harmonic transition-state theory on r²SCAN+rVV10//rev-vdW-DF2 predicts that the reaction RuF5* + SiH3* → RuF4* + SiH3F* on Ru/Si-terminated CsCl-type RuSi(110) (remark: the same calculation in rev-vdW-DF2 missed its lab check on barriers; the saddle has no imaginary mode on a rigid slab; further bonds break past the saddle) has a common logarithm of the rate constant of the forward reaction in s⁻¹ per site, at 200 °C and unit coverages of -2.8, a common logarithm of the rate constant of the forward reaction in s⁻¹ per site, at 300 °C and unit coverages of -0.6, a common logarithm of the rate constant of the forward reaction in s⁻¹ per site, at 400 °C and unit coverages of 0.9 and a common logarithm of the rate constant of the back reaction in s⁻¹ per site, at 300 °C and unit coverages of -6.9.

r²SCAN on PBEsol geometries gives C randomly substituted for Si in TiSi$_{2}$ (Fddd) (2.9 per 100 lattice sites, or 4% of the Si sites) an electronic density of states at the Fermi energy, N(E$_{F}$) of 0.35 states/(eV atom).

scalar-relativistic r²SCAN gives an isolated system of one neutral fluorine atom and one neutral chromium atom (lowest electronic state found, the interaction energy over the bare nuclei's repulsion) (remark: not checked against measurements) a screening function at r = 0.4 Å of 0.118, a screening function at r = 0.45 Å of 0.0945, a screening function at r = 0.5 Å of 0.0745, a screening function at r = 0.6 Å of 0.0466, a screening function at r = 0.7 Å of 0.0302 and a screening function at r = 0.8 Å of 0.0203.

HISS gives an iron interstitial defect in alpha-quartz SiO$_{2}$ (P3$_{2}$21) (net spin 3 μB at charge -1 and 2 μB at charge -2, in a metastable form at charge -2) (remark: one vibration describes it poorly; from an extrapolated curve; such barriers missed their lab check, and real ones can be far lower) a Marcus barrier for electron capture in charge state -1 of 0.23 eV.

r²SCAN+rVV10 gives the reaction Si-O + HF → Si-F + H-O of one molecule with one Si-O bond in amorphous organosilicate dielectric (SiCOH) containing one -CH3 group per silicon atom (simulated as Si$_{22}$C$_{22}$O$_{33}$H$_{66}$) (at one 1.62 Å bond picked as typical, with the attacked Si bonded to 3 O and 1 C, and the leaving O to 2 Si at an angle of 150° to the bond, at the transition state) (remark: the glass is a bond-switching model) an imaginary frequency ν‡ with the rest of the glass network frozen of 190 1/cm, a Si···O separation of the attacked centre and the leaving atom of 1.80 Å, an internuclear distance r between the attacked silicon and the fluorine of the attacking molecule of 1.95 Å, a F–H distance (F from the molecule, H the transferred atom) of 1.38 Å and an O···H distance (leaving atom to transferred atom) of 1.06 Å.

transition-state theory on r²SCAN+rVV10 gives the reaction N-H* + SiMe3(NMe2) → N-SiMe3* + HNMe2 (SiMe3(NMe2) = (dimethylamino)trimethylsilane) on amorphous Si$_{3}$N$_{4}$ surface with 4.3 F atoms and 4.3 NH groups per nm² (1.16 nm² cell, gas at 10 Pa) (remark: not checked against measurements; its edge-sharing tetrahedra may be unusually reactive; one patch of a glass that a learned potential made; the slab has a lower form) an Arrhenius activation energy for product desorption into the gas phase at 250 °C of 0.34 eV, a log10 of the product desorption prefactor in s⁻¹ (250 °C) of 15.9 and a log10 of the desorption rate constant of the gaseous product in s⁻¹ at 250 °C of 12.6.

r²SCAN+rVV10//rev-vdW-DF2 predicts that dissociation of adsorbed CH$_{2}$CHC into CHCHC* and H* on Si-terminated TaSi$_{2}$(10$\bar{1}$2) (remark: the same calculation in rev-vdW-DF2 missed its lab check; the surface itself rearranges) has a forward barrier E$_{a}$,fwd, referenced to the adsorbed reactant of 0.67 eV.

r2SCAN gives an NbOI2-type monolayer of NbOBr2 (relaxed from a polar start) (remark: not checked against measurements) a lattice constant along the metal-oxygen chain axis of 3.885 Å, a lattice constant along the halogen-bridged axis of 7.033 Å, a thickness t between the top and bottom planes of atoms of 4.20 Å, a metal dimerization (long minus short metal-metal distance across the halogen bridges) of 1.009 Å, a 2D polarization (in-plane) of 146 pC/m and a mean effective charge of a metal cation over its polar off-centre shift of 9.6 e.

LAK on r²SCAN geometries gives an In atom (bonded to 6 O at 2.11 to 2.27 Å) in a-InGaZnO$_{4}$ (cooling rate 270 K/ps) (defect-free, quenched sample 1) (remark: such values missed their lab check, which had only other elements; a learned potential made the glass) a ¹¹⁵In quadrupolar coupling constant C_Q of 266 MHz.

r2SCAN predicts that oxygen interstitial (O_i) in a-In-Ga-Zn-O with In:Ga:Zn = 1:3:2 (charge -1, with O bonded to Zn at 1.97 Å, Ga at 1.99 Å, In at 2.14 Å) (remark: a learned potential made the glass) has an AIM charge q(O) of that atom of -0.96 e.

detailed balance with unit sticking on RPBE//rev-vdW-DF2 predicts that WOF$_{3}$ adsorbed on the W(110) surface (remark: the same calculation in rev-vdW-DF2 missed its lab check on binding energies) has a desorption rate constant at 200 °C, log10(k/s⁻¹) of -15.1, a desorption rate constant at 300 °C, log10(k/s⁻¹) of -9.2 and a desorption rate constant at 400 °C, log10(k/s⁻¹) of -5.0.

r2SCAN gives a vacant Si site near the interface between a SiO$_{2}$ overlayer and Si$_{0.75}$Ge$_{0.25}$(110) constrained to the in-plane lattice of Si (4.5 Å into the Si0.75Ge0.25 from interface 2, at a site bonded to 1 Ge + 3 Si) (remark: one site in one model; a broken-symmetry spin state; the same calculation in HSE06 missed its lab check) an E$_{t}$ − E$_{v}$ (0/-1), Si$_{0.75}$Ge$_{0.25}$ of 0.25 eV.

transition-state theory on rev-vdW-DF2//r²SCAN+rVV10 predicts that the reaction Mo(cht)(CO)3 → Mo(cht)(CO)2* + CO* (Mo(cht)(CO)3 = tricarbonyl(cycloheptatriene)molybdenum) at a full inhibitor layer of pyridine (bound by pyridine → C5H4N* + ½ H2; 4.6 per nm²), less one molecule per cell, on bare Mo(110) (1.54 nm² cell, gas at 10 Pa) (remark: not checked against measurements; from a constrained structure, not a true saddle; the inhibitors move aside, over an unknown barrier; the top may be a constrained point on the way into the layer; with estimated vibrations) has an activation energy of the reaction from the adsorbed state, from the local Arrhenius slope at 250 °C of 1.47 eV, a log10 of the forward rate constant from the adsorbed state (s⁻¹) at 250 °C of -3.5 and a lg of the reactive collision probability at the surface at 250 °C of -16.1.

RPBE//rev-vdW-DF2 predicts that CH$_{3}$NC(CH$_{3}$)NC* dissociation to CH$_{2}$NC(CH$_{3}$)NC* + H* at the (10$\bar{1}$5) surface of ruthenium has a forward barrier E$_{a}$,fwd, referenced to the adsorbed reactant of 0.71 eV.

ωB97M-V/C-PCM//B3LYP-D4 predicts that the aqueous oxidation of the Si-H bond of Si-H at a corner of a ten-atom cage cut from silicon and capped with H, as on a (111) face (a cluster model of silicon) by HO2⁻ (3 further explicit waters, etchant at 1 mol/L, multistep oxidation) (remark: this method missed its lab check) has a Gibbs energy change ΔG for forming the prereaction complex from the separated reactants at 25 °C of 27.7 kJ/mol, a G$_{rel}$ of the 1st TS (forming Si–O bond, 25 °C, zero at separated reactants) of 30.8 kJ/mol, a ΔG(separated reactants → intermediate adduct) at 25 °C of 11.6 kJ/mol and a Gibbs free energy of the product complex relative to the separated reactants at 25 °C of -410.8 kJ/mol.

PBEsol at r²SCAN's lattice predicts that a carbon-for-oxygen substitution neighboring a silicon-for-aluminum substitution in α-Al$_{2}$O$_{3}$ (R$\bar{3}$c) (charge -1, C1 symmetry) has a C-Si bond distance at the defect site of 1.729 Å.

r²SCAN on HSE06 geometries predicts that the divacancy in diamond (C) (charge 0, spin 1, about C2 symmetry, nucleus: C with 3 C at 1.49 to 1.51 Å, 2.73 Å from the atom with the most spin, mean of 2 alike) (remark: the ground state is unsure; may be spin-contaminated) has a spin density integrated over the atom's Voronoi cell of 0.527 electrons.

PBE0-D3(BJ)//ωB97X-D3(BJ) predicts that the gas-phase dissociative ionization e⁻ + ScCl3(AsH3) → ScCl3⁺ + AsH3 + 2 e⁻ (remark: not checked against measurements) has a minimum energy thermochemically required for the reaction at 0 K of 11.55 eV.

r²SCAN + T-matrix and Boltzmann transport predicts that a germanium-for-aluminum substitution in AlN (charge -1, no free-carrier scattering, 1e20 defects/cm³) (remark: this method missed its lab check on dopants that give free carriers; the defect's scattering is probably a little low) has a mean phonon relaxation rate due to defect scattering at 2 THz of 14 ns⁻¹, a mean phonon relaxation rate due to defect scattering at 3 THz of 510 ns⁻¹, a mean phonon relaxation rate due to defect scattering at 4 THz of 75 ns⁻¹, a mean phonon relaxation rate due to defect scattering at 6 THz of 150 ns⁻¹, a mean phonon relaxation rate due to defect scattering at 8 THz of 130 ns⁻¹ and a mean phonon relaxation rate due to defect scattering at 12 THz of 140 ns⁻¹.

scalar-relativistic r²SCAN predicts that an isolated pair of neutral Cs and Ta atoms (lowest electronic state found, spin-unrestricted) has a number of excess majority-spin electrons at a distance of 1.6 Å of 4, a number of excess majority-spin electrons at a distance of 1.8 Å of 4, a number of excess majority-spin electrons at a distance of 2 Å of 4, a number of excess majority-spin electrons at a distance of 2.2 Å of 6, a number of excess majority-spin electrons at a distance of 2.4 Å of 6 and a number of excess majority-spin electrons at a distance of 2.6 Å of 4.

TASK on r²SCAN+rVV10 geometries gives 2H-WSe2 (P63/mmc) with Ta on 2% of the W sites (3.2×10²⁰ cm⁻³) (bulk layered crystal, periodic array of neutral dopants, at the undoped r2SCAN+rVV10 lattice, no spin-orbit coupling) (remark: not checked against measurements) a Fermi velocity relative to that of the undoped band, corrected for supercell zone folding of 0.97, a Bloch spectral weight of the unfolded band at the Fermi level E$_{F}$ of 79 %, a contribution of tantalum orbitals to the band on the Fermi surface (FS) of 5.3 % and a pre-doping band weight on the replaced atom at E$_{F}$ of 1.4 %.

RPBE predicts that one Ir adatom on Ir(111) with substitutional Au at x = 0.25 in the first atomic layer (remark: not checked against measurements; the added element's arrangement is assumed) has a hopping barrier along the easiest diffusion direction of 1.363 eV and an adatom–surface atom exchange barrier, E$_{ex}$ of 1.171 eV.

ωB97M-V//ωB97X-D3(BJ) predicts that gaseous FeOCl⁺ (quintet, cation of: chlorooxoiron) has a septet electronic energy relative to the quintet of 0.36 eV.

ωB97M-V/SMD//B3LYP-D4 predicts that the Ta-O hydrolysis step in acidic wet etching of Ta$_{2}$O$_{5}$ (modeled by the TaO(OH)$_{2}$-OTaO(OH)$_{2}$ cluster) with aqueous H$_{3}$O⁺ (no further explicit waters, etchant at 1 mol/L, hydrolysis) (remark: this method missed its lab check; the change with temperature is unreliable; the metal has fewer neighbors than in many solids, so may react far more easily than its film; the metal may hold too few waters; with so few waters the separated reactants lie too high, so the etchant seems too reactive; ωB97M-V's barriers on metals are below measured ones; forms with a further bridge, which can be much lower, were left out) has a Δ‡G at 80 °C (greatest increase from the reactants or any preceding local minimum) of 60.1 kJ/mol, a log10 of the reaction rate per bond in 1/s from the Eyring equation at 80 °C with 1 M etchant of 4.0, a Δ‡G at 160 °C (greatest increase from the reactants or any preceding local minimum) of 61.3 kJ/mol and a log10 of the reaction rate per bond in 1/s from the Eyring equation at 160 °C with 1 M etchant of 5.6.

RPBE on r²SCAN geometries predicts that Rh-for-Ta substitution in amorphous Cu$_{50}$Ta$_{50}$ (mean over sites) (remark: not checked against measurements; a learned potential made the glass; only 2 sites gave a value) has a formation energy of the substitutional atom, bulk Rh and Ta references of -0.78 eV.

r2SCAN predicts that Ag migration by the vacancy mechanism in alpha-Ti (P63/mmc) (path: the lowest for long-range travel within one plane, on Ti's site, paired with a vacancy of Ti) (remark: a rival form or path lies close; the same calculation in PBEsol missed its lab check) has a ΔP$_{min}$, lowest principal value of the transition-state elastic dipole tensor less the orientational average of the ground-state one (P > 0 for expansion) of -4.6 eV, a ΔP$_{2}$ (ΔP$_{1}$ ≤ ΔP$_{2}$ ≤ ΔP$_{3}$), principal values of the saddle-point elastic dipole minus the orientation-averaged ground-state dipole, positive = expansive of -1.6 eV and a largest principal value of the saddle-point elastic dipole tensor relative to the orientationally averaged ground-state dipole tensor (positive for lattice expansion) of 7.1 eV.

ωB97M-V/SMD//B3LYP-D4 predicts that the silicon nitride wet-etch step in which aqueous H$_{3}$O⁺ breaks the Si-N bond of the model cluster Si(NH$_{2}$)$_{3}$-NHSi(NH$_{2}$)$_{3}$ by acid hydrolysis (3 further explicit waters, etchant at 1 mol/L, associative path) (remark: this method missed its lab check; in ωB97M-V/SMD it lies below a neighboring minimum, so is no barrier from that side) has a Gibbs free energy of the second transition state (H transfer) relative to the separated reactants at 25 °C of -31.7 kJ/mol, a ΔG(isolated reactants → TS4 with 2 H transfers) at 25 °C of -28.0 kJ/mol and a ΔG(TS5) vs. separated reactants (H transfer, 25 °C) of -26.7 kJ/mol.

LDA predicts that tetragonal (P42/nmc) HfO$_{2}$:Pr with Pr at a cation-site fraction of 6.25% and compensating V_O at an O-site fraction of 1.56% (stress-free, one quasi-random Hf30Pr2O63 cell) (remark: not checked against measurements; the tetragonal cell is distorted, and is tetragonal only on average) has a minimum pseudocubic lattice parameter of 5.052 Å, an intermediate pseudocubic lattice parameter of 5.053 Å and a maximum pseudocubic lattice parameter of 5.118 Å.

rev-vdW-DF2//r²SCAN+rVV10 gives the reaction Cr* + HCOOH(g) → Cr(HCOO)* + H* (on O) at a top Cr atom (originally bonded to 5 O) on clean Cr$_{2}$O$_{3}$(01$\bar{1}$2) slab (1.32 nm² cell) (remark: not checked against measurements) an energy of reaction for ligand uptake of -2.19 eV.

r²SCAN+rVV10 gives the etch step *PtCl + *Cl → PtCl2(g) (the Pt is an adatom, and takes Cl from the terrace) on Pt(111) with a terrace Cl coverage of 5.6 nm⁻² (1.07 nm² cell) (remark: its electronic state is in doubt; the saddle may be that of another motion) a ZPE(TS) − ZPE(IS) of -0.01 eV.

TASK on r²SCAN geometries gives F-43m SiGe containing 8.7×10²⁰ cm⁻³ of C_Ge defects (3.7% of Ge sites) (ordered alloy, periodic array of neutral dopants, at the undoped r2SCAN lattice, no spin-orbit coupling) (remark: not checked against measurements) a ratio of free-carrier concentration in the host bands to dopant concentration of 0.00.

CCSD(T)//ωB97X-D3(BJ) predicts that the gas-phase dissociative ionization e⁻ + CH2(SiMe3)2 → CH2SiMe3⁺ (rearranged) + SiMe3 + 2 e⁻ (parent molecule: bis(trimethylsilyl)methane) (remark: not checked against measurements) has a minimum energy thermochemically required for the reaction at 0 K of 10.48 eV.